First-principles data

- one Ne atom on free-standing monolayer 1T-HfS2 with one S vacancy in the upper face, in its physisorption well on the way out below: r²SCAN+rVV10 calculated gap between the filled and empty levels at Γ (in a periodic sheet of 47 atoms) 0.17 eV
- free-standing pristine monolayer 1T-PtSe2, in a periodic sheet of 48 atoms: r²SCAN+rVV10 calculated gap between the filled and empty levels at Γ 1.55 eV